Calculations on the TiMo (1 0 0) surface (space group #65) (film thickness 6.3 Å) with DFT-r2SCAN yield an electronic density of states near the Fermi level (within about 0.2 eV) of 1.368 states/eV per atom. With MS2, we obtain for a film, in (11-20) orientation, of CaAlSi (slab thickness of about 10 Å, indexed in the ordered cell, Ca atoms nearest the surface replaced with Sr) an electronic density of states near the Fermi level (within about 0.2 eV) of 0.418 states/eV per atom. Calculations on the (110) surface of TiCo2Al (space group P4/mmm) (4.2 Å film) with DFT-PBE yield an electronic density of states near the Fermi level (within about 0.2 eV) of 0.849 states/eV per atom and a largest local magnetic moment (spin contribution) of 0.000 μ_B. With DFT-PBE, we obtain for In2Al5 (space group #166) an electronic density of states near the Fermi level (within about 0.2 eV) of 0.438 states/eV per atom. Calculations on the La2Ni2I (11-20) surface (space group #187) (film thickness 8.1 Å) with DFT-r2SCAN yield an electronic density of states near the Fermi level (within about 0.2 eV) of 1.090 states/eV per atom. With DFT-PBEsol, we obtain for iron diiodide (FeI2) (space group #164) an electronic density of states near the Fermi level (within about 0.2 eV) of 1.458 states/eV per atom, a mean carrier speed at the Fermi energy of 0.714 10⁵ m/s, a spin polarization near EF of -100 % and a largest local magnetic moment (spin contribution) of 3.278 μ_B. Experimentally, it has an ordered moment of 3.7 μB (CdI2 type, for Fe). Calculations on V2ZnAl (space group #123) with PW91 yield an electronic density of states near the Fermi level (within about 0.2 eV) of 0.722 states/eV per atom. Calculations on an ultrathin sheet of vanadium oxymonochloride (VOCl) (space group #59) (2 monolayers) with DFT (LDA) yield an electronic density of states near the Fermi level (within about 0.2 eV) of 0.844 states/eV per atom, a spin polarization near EF of 100 % and a largest local magnetic moment (spin contribution) of 2.105 μ_B. With revPBE, we obtain for the (010) surface of Nb2V2CN3 (space group Cm) (7.6 Å film) an electronic density of states near the Fermi level (within about 0.2 eV) of 0.447 states/eV per atom. Calculations on the (010) surface of InAl5 (space group C2/m) (13.6 Å film) with DFT (LDA) (remark: doubtful) yield an electronic density of states near the Fermi level (within about 0.2 eV) of 0.481 states/eV per atom. With LDA (VWN), we obtain for the dhcp copper (0001) surface (film thickness 4.1 Å) an electronic density of states near the Fermi level (within about 0.2 eV) of 0.349 states/eV per atom. With r2SCAN+D4, we obtain for the SrAlSi (11-20) surface (space group #187) (film thickness 10.6 Å) an electronic density of states near the Fermi level (within about 0.2 eV) of 0.398 states/eV per atom. With DFT-PBE, we obtain for a film, in (100) orientation, of TiMoSi2 (slab thickness of about 8 Å, indexed in the ordered cell, Ti atoms nearest the surface replaced with Zr) an electronic density of states near the Fermi level (within about 0.2 eV) of 0.630 states/eV per atom. Calculations on an ultrathin sheet of ReSSe (space group #164) (1 layer thick) with PBE+D3(BJ) yield an electronic density of states near the Fermi level (within about 0.2 eV) of 0.566 states/eV per atom. Calculations on the Ni2In3 (0001) surface (space group #164) (film thickness 5.3 Å) with DFT-PBEsol yield an electronic density of states near the Fermi level (within about 0.2 eV) of 0.624 states/eV per atom. Calculations on Re2AlB2 (space group Cmmm) with DFT-r2SCAN yield an electronic density of states near the Fermi level (within about 0.2 eV) of 0.274 states/eV per atom. Calculations on the ordered Ta0.5Nb0.5As0.5P0.5 (0 1 0) surface (space group #44) (film thickness 6.8 Å) with DFT-PBEsol yield an electronic density of states near the Fermi level (within about 0.2 eV) of 0.541 states/eV per atom. With DFT-PBEsol, we obtain for the Cr2VAs2I2 (0 0 1) surface (space group #12) (film thickness 6.1 Å) an electronic density of states near the Fermi level (within about 0.2 eV) of 0.441 states/eV per atom, a spin polarization near EF of 74.50 % and a largest local magnetic moment (spin contribution) of 2.956 μ_B. Calculations on the (1 1 0) facet of molybdenum (Mo) (film thickness 20.1 Å) with PW91 yield an electronic density of states near the Fermi level (within about 0.2 eV) of 0.793 states/eV per atom. With DFT (LDA), we obtain for the TiVN2 (1 1 0) surface (space group #123) (film thickness 4.1 Å) an electronic density of states near the Fermi level (within about 0.2 eV) of 0.858 states/eV per atom. With DFT-PBE, we obtain for the (110) surface of TaCoSb (space group F-43m) (6.3 Å film) an electronic density of states near the Fermi level (within about 0.2 eV) of 0.568 states/eV per atom. With DFT-PBE, we obtain for NiCuSe2S2 (space group #10) an electronic density of states near the Fermi level (within about 0.2 eV) of 0.542 states/eV per atom. Calculations on the AuCu3Sn4 (10-10) surface (space group #164) (film thickness 3.6 Å) with PBE+D3(BJ) yield an electronic density of states near the Fermi level (within about 0.2 eV) of 0.428 states/eV per atom. Calculations on CSi3 (space group #156) with PW91 yield an electronic density of states near the Fermi level (within about 0.2 eV) of 0.187 states/eV per atom and a mean carrier speed at the Fermi energy of 4.804 10⁵ m/s. Calculations on a film, in (100) orientation, of NbSiAs (roughly 10 Å in thickness, outermost As sites occupied by Ga) with DFT (LDA) yield an electronic density of states near the Fermi level (within about 0.2 eV) of 0.756 states/eV per atom. With DFT-r2SCAN, we obtain for Al2CS (space group R3m) an electronic density of states near the Fermi level (within about 0.2 eV) of 0.087 states/eV per atom. Calculations on the D1a WNi4 (1 1 0) surface (film thickness 4.0 Å) with vdW-DF yield an electronic density of states near the Fermi level (within about 0.2 eV) of 1.202 states/eV per atom. With DFT-PBEsol, we obtain for the V3GeN (1 1 0) surface (space group #63) (film thickness 8.6 Å) an electronic density of states near the Fermi level (within about 0.2 eV) of 0.875 states/eV per atom. Calculations on the (0 0 1) facet of elemental iron (Fe) (space group #225) (film thickness 3.4 Å) with DFT-PBEsol (remark: doubtful) yield an electronic density of states near the Fermi level (within about 0.2 eV) of 2.514 states/eV per atom. Calculations on the (010) surface of AgAl3 (space group C2/m) (7.4 Å film) with PW91 yield an electronic density of states near the Fermi level (within about 0.2 eV) of 0.420 states/eV per atom. With DFT-PBEsol, we obtain for the (110) surface of LiAuCuIn (space group F-43m) (6.6 Å film) an electronic density of states near the Fermi level (within about 0.2 eV) of 0.312 states/eV per atom. With DFT-PBEsol, we obtain for the ordered W0.5Mo0.5N (10-10) surface (space group #164) (film thickness 7.3 Å) an electronic density of states near the Fermi level (within about 0.2 eV) of 0.399 states/eV per atom.